First-principles data

According to r2SCAN+U shifted to the HSE06 gap, CaMg14TiO16 in Pmmm has a calculated excess of the optical onset over the energy gap of 2.41 eV, an E_onset (direct absorption, α = 10/μm) of 4.20 eV, an α at 589 nm (direct transitions only) of 0.024 per μm and an ideal PCE at 0.5 μm absorber thickness (direct transitions only) of 0.7 %.
According to r2SCAN, CsCl-type NpAs has a normalized first moment of the occupied As 4p projected density of states about E_F of -2.74 eV.
At the r2SCAN level, Sc2Pt3Cu4 in C2/m shows a CIE 1976 lightness of 74, an a* coordinate in CIELAB color space of 0.00, a colour coordinate b* of -5 and a chroma (C*_ab) of 5.
According to r2SCAN+U shifted to the HSE06 gap, NiP2TeO9 in Pnma has an E_onset (direct absorption, α = 1/μm) of 3.40 eV, a calculated excess of the optical onset over the energy gap of 0.19 eV, an E_onset (direct absorption, α = 10/μm) of 5.49 eV, an α at 589 nm (direct transitions only) of 0.00 per μm and an ideal PCE at 0.5 μm absorber thickness (direct transitions only) of 1.4 %.
According to r2SCAN shifted to the HSE06 gap, LaCrO4F in C2/m has an index of refraction for b-polarized light (589 nm) of 1.90, a n(589 nm) nearly ⊥ bc of 1.99 and a RI at 589 nm (3° from the c axis) of 2.01.
At the r2SCAN+rVV10 shifted to the HSE06 gap level, C20H32Cl2CuN4O12 in P-1 shows a static refractive index n(0) of 1.84, a high-frequency relative permittivity of 3.38, a refractive index at 589 nm of 1.95, a double refraction at long wavelengths of 0.655, a Δn(589 nm) of 0.872 and an E_onset (direct absorption, α = 1/μm) of 3.04 eV.
At the r2SCAN level, EuGeRuO6 in P312 shows an EFG V_zz (Ge) of 1.25 ×10²¹ V/m², an asymmetry parameter η of the Ge EFG tensor of 0.89, a magnitude of C_Q(Ge) of 5.93 MHz, a highest NQR transition frequency for Ge of 0.922 MHz, an EFG V_zz (Ru) of 1.80 ×10²¹ V/m² and an asymmetry parameter η of the Ru EFG tensor of 0.46.
According to r2SCAN+rVV10, C11H5AuCl2F5N in P-1 has a hole effective mass m_h* at 5° from [100] of 2.0 m_0 and a hole effective mass m_h* at 5° from the b* axis of 3.6 m_0.
According to HSE06, C4H8Cl2CoO2 in C2/c has a calculated smallest direct band-gap energy E_g,dir of 4.55 eV.
According to r2SCAN, KBa2LaF8 in I-4m2 has a conduction-band density-of-states effective mass of 25 m_0, an effective DOS N_c (T = 300 K) of 3.2e+21 cm^-3, an energy offset of the second conduction band from the first of 0.00 eV, an effective hole mass of 15 m_0, a hole DOS mass m_dh of 17 m_0 and a valence band effective density of states N_v at 300 K of 1.7e+21 cm^-3.
At the r2SCAN+rVV10 level, C13H7F4N in Pc shows a F 2p electron count per atom (filled states) of 5.2 and a barycentre of the filled part of the F 2p band referenced to the valence band edge E_v of -6.49 eV.
At the r2SCAN+rVV10 shifted to the HSE06 gap level, CsLi2OsCl8 in P-1 shows a calculated excess of the optical onset over the energy gap of 0.01 eV, an E_onset (direct absorption, α = 10/μm) of 1.88 eV, an α at 589 nm (direct transitions only) of 19 per μm and an ideal PCE at 0.5 μm absorber thickness (direct transitions only) of 29.1 %.
At the r2SCAN level, SrLa12Co6 in Im-3 shows a Bader volume averaged over Sr sites of 30.2 Å^3, a Bader volume averaged over La sites of 32.0 Å^3 and a Bader volume averaged over Co sites of 23.2 Å^3.
According to r2SCAN, URhIn5 in P4/mmm has a (ρλ)_max (worst transport axis) of 29.3 ×10⁻¹⁶ Ω m².
At the r2SCAN level, Nb5VRu4 in P4/mmm shows a Bader volume averaged over Nb sites of 14.2 Å^3, a Bader volume averaged over V sites of 12.3 Å^3 and a Bader volume averaged over Ru sites of 18.5 Å^3.
According to r2SCAN, GdY2PdPt2In3 in Amm2 has a Gd 5d electron count per atom (filled states) of 2.1, a normalized first moment of the occupied Gd 5d projected density of states about E_F of -2.58 eV, a Gd 4f electron count per atom (filled states) of 7.1, a normalized first moment of the occupied Gd 4f projected density of states about E_F of -5.25 eV, an Y 4d electron count per atom (filled states) of 2.0 and a normalized first moment of the occupied Y 4d projected density of states about E_F of -2.51 eV.
According to r2SCAN+rVV10, LiTlRuCl6 in P312 has a Bader volume averaged over Li sites of 3.5 Å^3, a Bader volume averaged over Tl sites of 30.8 Å^3, a Bader volume averaged over Ru sites of 12.6 Å^3 and a Bader volume averaged over Cl sites of 29.9 Å^3.
At the r2SCAN level, BaZn2Ga6 in P4/mmm shows a position of the reflectivity dip of 630 nm and a R_min at the reflectivity dip of 73 %.
At the r2SCAN+rVV10 level, Na2BaCaBr6 in R3 shows an ab-plane effective electron mass of 0.37 m_0 and a m_e*[001] of 0.38 m_0.
According to r2SCAN, SrMg2Zn2Ge2 in R-3m has an absorptive part of the interband relative permittivity at 3 eV of 23 and an absorptive part of the interband relative permittivity at 5 eV of 4.9.
According to r2SCAN, Ba3In in P63/mmc has an optical dielectric constant (real part, 633 nm) of -1.8 and an optical dielectric constant (imaginary part, 633 nm) of 11.
At the r2SCAN+rVV10 level, BiAsS3 in Pnma shows a magnitude of C_Q(As) of 65.9 MHz and a highest NQR transition frequency for As of 33.1 MHz.
According to r2SCAN, ScCuB4 in Pbam has an absorptive part of the interband relative permittivity at 3 eV of 11 and an absorptive part of the interband relative permittivity at 5 eV of 8.2.
According to r2SCAN, Ti3FeCu2Al3 in P-62m has an absorptive part of the interband relative permittivity at 0.5 eV of 41, an absorptive part of the interband relative permittivity at 0.75 eV of 37, an absorptive part of the interband relative permittivity at 1 eV of 36, an absorptive part of the interband relative permittivity at 1.25 eV of 37, an absorptive part of the interband relative permittivity at 1.5 eV of 39 and an absorptive part of the interband relative permittivity at 2 eV of 23.